r²SCAN on r²SCAN+rVV10 geometries gives intact adsorbed Hf(NEtMe)4 on amorphous SiO2 with 4.1 OH groups/nm² (at a coverage of 0.69/nm²) (remark: one small patch, and a learned potential made the glass; the surface is metastable, as it has a lower form; at best metastable, as a reacted form is lower) a change in the vacuum energy level from the adsorbate-free to the adsorbate-covered surface of -0.65 eV.

a collision-limit estimate on ωB97M(2)//PBE0-D3(BJ) gives the gas-phase reaction Ti(NMe2)3(OCH2CF3) → Ti(NMe2)3 + OCH2CF3 (remark: not checked against measurements) a log10 of the upper limit to the high-pressure-limit rate constant (s⁻¹) at 200 °C of -31.8, a log10 of the upper limit to the high-pressure-limit rate constant (s⁻¹) at 300 °C of -22.7 and a log10 of the upper limit to the high-pressure-limit rate constant (s⁻¹) at 400 °C of -16.3.